Calculated properties

We ran optB88-vdW on an O$_\text{N}$ center (site 2 of 3) in Sc$_4$In$_3$N$_7$ [R3, no. 146] (1 in every 14 substituted) (remark: doubtful: it includes the strain energy of another functional's geometry) and found that its substitutional energy is -2.20 eV.

We ran PET-OMat-S (machine-learned potential) on a B$_\text{C}$ center in Cs$_2$MnFeC$_6$N$_6$ [I4/mmm, no. 139] (1 in every 12 substituted) and found that its substitutional energy is 0.46 eV.

We ran GGA-PBEsol on a Ga$_\text{Ge}$ center in Zr$_3$Nb$_2$Ge$_3$ [P6$_3$/mcm, no. 193] (1 in every 12 substituted) and found that its substitutional energy is 0.48 eV.

We ran HSE06+D3(BJ) on an As$_\text{Te}$ center (site 1 of 2) in In$_4$Te$_2$SeS [R3m, no. 160] (1 in every 8 substituted) and found that its substitutional energy is 1.37 eV.

We ran GGA-PBEsol on a Cl$_\text{O}$ center (site 4 of 6) in zirconium tungstate (ZrW$_2$O$_8$) [Pmn2$_1$, no. 31] (1 in every 32 substituted) and found that its substitutional energy is 1.97 eV.

We ran r2SCAN+rVV10 on a Bi$_\text{Ag}$ center in silver aluminum telluride (AgAlTe$_2$) [I$\bar{4}$2d, no. 122] (1 in every 8 substituted) (remark: doubtful: it includes the strain energy of another functional's geometry) and found that its substitutional energy is 1.92 eV.

When a Ga$_\text{Al}$ center in In$_2$AlN$_3$ [P6$_3$mc, no. 186] (1 in every 8 substituted) is calculated with optB88-vdW (remark: doubtful: it includes the strain energy of another functional's geometry), the substitutional energy is 1.88 eV.

We ran HSE on a Bi$_\text{Te}$ center in beryllium telluride (BeTe) [P4$_2$/mnm, no. 136] (1 in every 16 substituted) and found that its substitutional energy is 2.68 eV.

We ran MACE-MPA-0 (machine-learned potential) on B substituting for Al in ZnAlSiN3 [P1] (1 in 6) and found that its substitutional energy is 2.11 eV.

We ran HSE on W substituting for Zn (site 1 of 3) in alpha-Zn3P2 [P42/nmc] (1 in 24) (remark: doubtful: it includes the strain energy of another functional's geometry) and found that its substitutional energy is 3.06 eV.

We ran OFR2 on a Sb$_\text{Se}$ center (site 1 of 6) in NbMo$_3$Se$_6$Te$_2$ [P1, no. 1] (1 in every 12 substituted) (remark: doubtful: it includes the strain energy of another functional's geometry) and found that its substitutional energy is 1.76 eV.

When a Ti$_\text{Sc}$ center (site 3 of 3) in ScInN$_2$ [P1, no. 1] (1 in every 6 substituted) is calculated with SOGGA, the substitutional energy is 0.84 eV.

We ran HSE on a Ga$_\text{In}$ center in Pt$_9$ZnIn$_2$ [P4/mmm, no. 123] (1 in every 4 substituted) and found that its substitutional energy is -0.17 eV.

We ran HSE on a Cd$_\text{Tl}$ center (site 1 of 2) in KNaTl$_2$Br$_4$ [P2/m, no. 10] (1 in every 8 substituted) (remark: doubtful: it includes the strain energy of another functional's geometry) and found that its substitutional energy is 1.50 eV.

We ran DFT-LDA on an I$_\text{Cl}$ center (next to 6 Cs) in Cs$_3$Ag$_2$Cl$_3$Br$_2$ [Fmmm, no. 69] (1 in every 9 substituted) (remark: doubtful: it includes the strain energy of another functional's geometry) and found that its substitutional energy is 0.45 eV.

We ran GGA-PBEsol on an As$_\text{Sb}$ center in Ti$_2$FePtSb$_2$ [Fdd2, no. 43] (1 in every 8 substituted) and found that its substitutional energy is -0.13 eV.

When a Co$_\text{Mn}$ center in CuMn$_2$S$_4$ [I4$_1$/amd, no. 141] (1 in every 8 substituted) is calculated with r²SCAN, the substitutional energy is 1.05 eV.

When P substituting for Te (site 1 of 4) in Ge4STe3 [Cm] (1 in 12) is calculated with MACE-MPA-0 (machine-learned potential), the substitutional energy is 0.64 eV.

We ran r2SCAN+rVV10 on a N$_\text{O}$ center (2-fold site) in K$_2$H$_6$CoP$_2$O$_8$ [C2/m, no. 12] (1 in every 16 substituted) and found that its substitutional energy is 3.35 eV.

We ran BLYP on Br substituting for I in Rb3OI [Pm-3m] (1 in 7) and found that its substitutional energy is -0.36 eV.

We ran GGA-PBEsol on Co substituting for Pd (site 1 of 5) in NbPd14Zn [P4/mmm] (1 in 28) and found that its substitutional energy is 0.42 eV.

When an Al$_\text{Ga}$ center in Ta$_4$GaP [P4/mcc, no. 124] (1 in every 4 substituted) is calculated with r²SCAN, the substitutional energy is 0.19 eV.

We ran r²SCAN on an Al$_\text{Ga}$ center (site 2 of 3) in In$_3$Ga$_3$PAs$_5$ [Cm, no. 8] (1 in every 9 substituted) and found that its substitutional energy is -0.39 eV.

We ran HSE on a P$_\text{N}$ center in beta-TaNO [P2$_1$/c, no. 14] (1 in every 16 substituted) and found that its substitutional energy is 4.72 eV.

When a Cl$_\text{O}$ center (5-fold site) in lithium sodium carbonate (NaLiCO$_3$) [P$\bar{6}$2m, no. 189] (1 in every 18 substituted) is calculated with PBEsol+D3 (remark: doubtful: it includes the strain energy of another functional's geometry), the substitutional energy is 3.83 eV.

We ran GGA-PBEsol on a Sn$_\text{In}$ center in SrPtIn [P31m, no. 157] (1 in every 9 substituted) and found that its substitutional energy is -0.28 eV.

We ran PET-OMat-S (machine-learned potential) on Pb substituting for Rh in Rh [Fm-3m] (1 in 27) and found that its substitutional energy is 1.10 eV.

When an Ag$_\text{Ru}$ center in Mo$_2$RuAl$_5$ [P4/mmm, no. 123] (1 in every 4 substituted) is calculated with PET-OMat-S (machine-learned potential), the substitutional energy is 0.22 eV.

When a Si$_\text{C}$ center (site 3 of 3) in Ti$_8$C$_4$O$_3$ [C2/m, no. 12] (1 in every 8 substituted) is calculated with HSE, the substitutional energy is 4.07 eV.

We ran HSE on a Ni$_\text{Pt}$ center in Pt$_3$In$_2$ [P6$_3$/mmc, no. 194] (1 in every 24 substituted) (remark: doubtful: it includes the strain energy of another functional's geometry) and found that its substitutional energy is 0.84 eV.

When a P$_\text{N}$ center (site 1 of 4) in GeSiN$_2$O [Pc, no. 7] (1 in every 16 substituted) is calculated with r2SCAN+D3(BJ)-ATM (remark: doubtful: it includes the strain energy of another functional's geometry), the substitutional energy is 3.83 eV.

When a Cd$_\text{Ga}$ center in Mg$_2$PtGaO$_6$ [R3, no. 146] (1 in every 4 substituted) is calculated with r2SCAN+D3(BJ), the substitutional energy is 3.65 eV.